Cs2CeCo2O6 (R-3m) by r2SCAN+U -> effective mass of holes in the a–b plane 7.3 m_e